DFT results

S at the fcc Cu Σ19(331)[11̄0] symmetric tilt grain boundary, Cu-site substitution at the site of greatest compression, GB area per solute 1.11 nm² by r2SCAN (remark: this method missed its lab check) → segregation energy ΔE_seg from a bulk Cu substitutional site (negative if bound) -0.04 eV